Q: What does r2SCAN+rVV10 give for single-layer BiOBr in contact with HfSiS?
A: The unrelaxed work of adhesion is 0.230 J m⁻², the equilibrium interlayer distance d_eq is 3.348 angstrom, the contact work function is 4.744 eV and the vacuum-level shift ΔE_vac upon sheet adsorption is 0.023 eV.

Q: What does r2SCAN with HSE06 band edges give for the NbN–β-Ga2O3(001) interface (remark: this method failed its lab check)?
A: The Schottky barrier to the conduction band is 0.28 eV and the Schottky barrier to the valence band is 3.90 eV.

Task: estimate the r2SCAN with hybrid band edges result for the Sc0.8Si0.2O1.6/4H-SiC heterojunction (remark: a learned potential made the glass).
Answer: VBO (barrier for holes) 2.291 eV

Task: estimate the r2SCAN+rVV10 result for R-3m PtCoO2(01-12) on F-43m BeS(110) (remark: this method failed a lab check: work of separation).
Answer: interface separation energy 0.74 J m⁻²

Task: estimate the r2SCAN+rVV10 result for hexagonal Ta3AlC2(0001) deposited on cubic Na2Se(111).
Answer: minimum atom–atom distance between film and substrate 2.70 angstrom and interface dipole 3.46 eV

Task: estimate the r2SCAN+rVV10 result for Pd(001) on LaAlO3(11−20) (remark: this method failed a lab check: a work of adhesion's change between two substrates).
Answer: work of interfacial separation per unit area 1.37 J m⁻², adhesion work (no more than twice the surface energy of the metal) 1.37 J m⁻² and Young's contact angle 110 deg

Q: What does r2SCAN+rVV10 with HSE06 band edges give for cubic GeTe(111) with a monoclinic CaTiSiO5(100) overlayer?
A: The band offset VBM(film) − VBM(substrate) is -4.05 eV and the band offset CBM(film) − CBM(substrate) is 0.41 eV.

Task: estimate the a dielectric-dependent hybrid + SOC result for BaTiO3/KTaO3 on Sr0.5Pb0.5Zr0.25Sn0.75O3(001) (remark: this method failed a lab check: barrier for electrons).
Answer: band offset CBM(second layer) − CBM(first layer) 0.240 eV

Q: What does r2SCAN+rVV10 with HSE06 band edges give for X1-La2SiO5(010) with a monoclinic ZnV2O6(10-1) overlayer?
A: The band offset VBM(film) − VBM(substrate) is -1.11 eV and the band offset CBM(film) − CBM(substrate) is -3.77 eV.

Task: estimate the r2SCAN+rVV10 result for TiN(001) on β-gallia-type Ga2O3(100) (remark: this method failed its lab check).
Answer: work of interfacial separation per unit area 0.73 J m⁻², adhesion work (no more than twice the surface energy of the metal) 0.73 J m⁻² and Young's contact angle 126 deg

Q: What does r2SCAN give for Mg3La on α-Ga2O3(0001)?
A: The specific interface energy γ_i is -5.84 J m⁻².

Q: What does r2SCAN+rVV10 give for anti-Ruddlesden-Popper Ca4P2O(001) deposited on sillenite Bi12SiO20(100)?
A: The interface separation energy is 1.32 J m⁻², the minimum atom–atom distance between film and substrate is 2.12 angstrom and the interface dipole is -0.84 eV.